First-principles data

Crystal, Space group, System, Functional, Remark, Result
(0001) face of AlN with three quarters of its outermost aluminum atoms bound to NH2 and the remainder to NH3, -, surface Al atom (bonded to 4 N; 1.8 Å below the surface's top heavy atom; one of 12 alike), PBEsol ΔSCF on r2SCAN+rVV10 geometries, "its lab check passed, but had no case like this; the slab has an unscreened polarization field; its calibration, in a metal, may not carry over", "Al 2p3/2 ionization potential (IP, relative to vacuum, aligned to one experimental line) 76.93 eV"
Cu, Fm-3m, "free-standing 0.62 nm thick (111) film, 3 atomic layers, with 9 O atoms/nm² adsorbed in an ordered layer on the top face, 300 K, current along [10-1]", RPBE on rescaled r2SCAN geometries, not checked against measurements; functionals differ widely on its moments, width-normalized ballistic conductance at ΔE_F = -0.2 eV 5.05 G₀/nm; width-normalized ballistic conductance at ΔE_F = -0.1 eV 5.55 G₀/nm; width-normalized ballistic conductance at ΔE_F = +0.1 eV 5.60 G₀/nm; width-normalized ballistic conductance at ΔE_F = +0.2 eV 5.34 G₀/nm
hydroxylated monoclinic HfO2(-111) slab carrying 2.3 bridging and 2.3 terminal OH groups per square nanometer, -, "band of the bend of OH bonded to two Hf (the lower in wavenumber of 2 such; one mode per cell) at the reacting site after the step O-H* + O-HfCl3* → (O)2HfCl2* + HCl (earlier: HfCl4 binds at O-H and loses Cl as HCl), lateral cell size 1.3 nm²", r2SCAN+rVV10, such values missed their lab check in r2SCAN+rVV10; the product may have lower forms, wave number (harmonic) 908 1/cm; harmonic band position after H → D exchange 657 1/cm
"hydroxylated wurtzite ZnO(0001), with 5.6 bridging OH per nm²", -, "reaction O-H* + ZrCp(NMe2)3 → O-Zr(C5H5)(NMe2)2* + HNMe2 (first ligand exchange), 1.08 nm² cell", r2SCAN+rVV10, the polar slab has an unscreened field, zero-point vibrational energy (ZPVE) correction to the adsorption energy of the reactant before it reacts 0.05 eV
"nitrogen-doped t-HfO2 (P42/nmc), anion-site dopant fraction 3.12%, compensating oxygen-vacancy fraction 1.56% of O sites", -, "Hf32O61N2 cell, energetically most favorable orientation of this phase when held to the polar phase's (111) plane at 0% equibiaxial strain", r2SCAN+rVV10, "the tetragonal cell is distorted, and is tetragonal only on average", "average dynamical charge of Hf, Born (transverse) 5.21 e; average dynamical charge of O, Born (transverse) -2.63 e; average dynamical charge of N, Born (transverse) -3.19 e"
a single Mo adatom on Ru(0001) with Ir in a quarter of its top layer, -, -, transition-state theory on RPBE with r2SCAN+rVV10's prefactor, not checked against measurements; the added element's arrangement is assumed, k_hop per path along the easiest direction (T = 25 °C) 130 s⁻¹; k_hop per path along the easiest direction (T = 100 °C) 16000 s⁻¹; k_hop per path along the easiest direction (T = 250 °C) 3.7e+06 s⁻¹; k_hop per path along the easiest direction (T = 400 °C) 7.7e+07 s⁻¹
β-Ga2O3, C2/m, "Si on Ga's site, tetrahedral Ga site, charge +1, no free-carrier scattering, 1e20 defects/cm³", r2SCAN + T-matrix and Boltzmann transport, this method missed its lab check on dopants that give free carriers, average mass-only phonon-defect scattering rate at 1.5 THz 0.14 ns⁻¹; average mass-only phonon-defect scattering rate at 2 THz 0.49 ns⁻¹; average mass-only phonon-defect scattering rate at 3 THz 2.4 ns⁻¹; average mass-only phonon-defect scattering rate at 4 THz 12 ns⁻¹; average mass-only phonon-defect scattering rate at 6 THz 32 ns⁻¹
zinc-blende GaAs, -, "interstitial ruthenium atom, lowest formation energy configuration for each q", DFT-r2SCAN, -, "principal value of the isotropic elastic dipole tensor, P, for q = 0 (positive = expansive) 4.4 eV"
gas-phase reaction BHI2 → BHI + I, -, -, a collision-limit estimate on PBE0-D3(BJ) with Lindemann falloff, not checked against measurements, log10 of the upper limit to the rate constant in s⁻¹ at 300 °C in 100 Pa of N2 -18.6
the gas-phase reaction Ir(acac)(CO)2 + H2 → IrH(CO)2 + Hacac, -, acac: acetylacetonato, ωB97M(2)//PBE0-D3(BJ), not checked against measurements; the saddle lies below the separated products; oxidative addition wasn't searched, "Δ‡H (one step, 298 K, from separated reactants) 134.4 kJ mol⁻¹"
gaseous acetic acid (AcOH), -, "O atom (bonded to C), single molecule in vacuum", r2SCAN on r2SCAN+rVV10 geometries, -, "Bader atomic charge q(O) in the electronic ground state -1.20 e; Q_Bader of O (final state, incl. core-hole charge) -0.66 e"
solution-phase equilibrium [TeO(OH)5]⁻ ⇄ [TeO2(OH)4]²⁻ + H⁺ (solvent: water), -, -, PBE0-D3(BJ)/SMD//B3LYP-D4 with 12 explicit outer waters, the same calculation in ωB97M-V/SMD missed its lab check; the method's mean absolute error on like measurements is 2.2 log units, pK_a at 25 °C 9.9